Calculated properties

the In0.125Ga0.875As0.4375P0.5625/ZnxCd1−xS (x = 0.375) interface (substrate: GaAs(110)) was studied in HSE06+SOC (remark: this method failed a lab check: barrier for electrons), where its electron barrier from the first layer into the second equals -0.430 eV. Within HSE06+SOC, GaSb/In0.75Ga0.25As on InP0.8125Sb0.1875(110) is found to have an electron barrier from the first layer into the second of -0.974 eV, a hole barrier from the first layer into the second of 0.711 eV, a calculated first layer's gap of 0.628 eV and a calculated second layer's gap of 0.365 eV. Within HSE06+SOC, the InxGa1−xN (x = 0.1875)/AlxGa1−xN (x = 0.5) interface (substrate: GaN(10−10)) is found to have an electron barrier from the first layer into the second of 0.971 eV, a calculated first layer's gap of 2.484 eV and a calculated second layer's gap of 3.979 eV. Within HSE06+SOC, the Hg0.5625Mg0.4375S0.5Te0.5/Hg0.4375Cd0.5625S0.375Se0.625 interface (substrate: CdSe(001)) is found to have an electron barrier from the first layer into the second of -0.525 eV, a hole barrier from the first layer into the second of 0.190 eV, a calculated first layer's gap of 1.107 eV and a calculated second layer's gap of 0.772 eV. Within HSE06+SOC, the AlxGa1−xSb (x = 0.8125)/InP1−xSbx (x = 0.1875) interface (substrate: InAs(001)) is found to have an electron barrier from the first layer into the second of -0.954 eV, a hole barrier from the first layer into the second of 0.315 eV, a calculated first layer's gap of 1.335 eV and a calculated second layer's gap of 0.696 eV. Within HSE06+SOC, the InxGa1−xP (x = 0.4375)/GaAs1−xPx (x = 0.125) interface (substrate: GaAs(001)) is found to have an electron barrier from the first layer into the second of -0.127 eV, a hole barrier from the first layer into the second of -0.427 eV, a calculated first layer's gap of 1.955 eV and a calculated second layer's gap of 1.401 eV. the SrSnO3/LaScO3 interface (substrate: Sr0.5Pb0.5ZrO3(001)) was studied in a dielectric-dependent hybrid+SOC (remark: this method failed a lab check: barrier for electrons), where its electron barrier from the first layer into the second equals 2.661 eV. Within HSE06+SOC, the AlxGa1−xP (x = 0.0625)/AlAs1−xPx (x = 0.9375) interface (substrate: Al0.625Ga0.375P(001)) is found to have an electron barrier from the first layer into the second of -0.537 eV, a hole barrier from the first layer into the second of 0.513 eV, a calculated first layer's gap of 2.191 eV and a calculated second layer's gap of 2.167 eV. the AlN/In0.0625Al0.25Ga0.6875N interface (substrate: AlN(0001)) was studied in HSE06+SOC, where its electron barrier from the first layer into the second equals -1.333 eV, its calculated first layer's gap equals 5.636 eV and its calculated second layer's gap equals 3.553 eV. Within HSE06+SOC, the Al0.6875Ga0.3125As0.5625P0.4375/GaAs1−xPx (x = 0.1875) interface (substrate: AlAs0.625P0.375(001)) is found to have an electron barrier from the first layer into the second of 0.107 eV, a hole barrier from the first layer into the second of -0.530 eV, a calculated first layer's gap of 1.997 eV and a calculated second layer's gap of 1.574 eV. Within HSE06+SOC, the ZnxCd1−xS (x = 0.5)/ZnSe interface (substrate: GaAs(001)) is found to have an electron barrier from the first layer into the second of 0.375 eV, a hole barrier from the first layer into the second of -0.622 eV, a calculated first layer's gap of 2.565 eV and a calculated second layer's gap of 2.318 eV. the InP/GaAs1−xSbx (x = 0.5) interface (substrate: InP(001)) was studied in HSE06+SOC, where its electron barrier from the first layer into the second equals 0.155 eV, its hole barrier from the first layer into the second equals -0.798 eV, its calculated first layer's gap equals 1.384 eV and its calculated second layer's gap equals 0.741 eV. In the lab, the interface of GaAs0.5Sb0.5 with InP shows a valence band offset of 0.62 eV (GaAs0.5Sb0.5's edge is the higher, approximate, type-II alignment).